At the r²SCAN+rVV10 level, the reaction GaCH3* → Ga* + CH3* (decomposition of an adsorbed fragment; the group's CH3 moves to a surface Ge atom that is bonded to its site) bridging neighbouring atoms of two dimers in one row (Si and Si) on otherwise clean Si0.5Ge0.5(001)-2×1 with its in-plane lattice constant fixed to that of Si (strain −2.0%) (periodic surface cell, 2.36 nm²) (remark: one random arrangement of the alloy; the reference surface relaxed to a lower form) shows a d(C–Ge) at the TS (bond formed) of 2.51 Å, a transition-state interatomic distance of the Ga–C bond broken in the reaction of 2.17 Å and a lower limit of the transition-state imaginary frequency of 246 1/cm.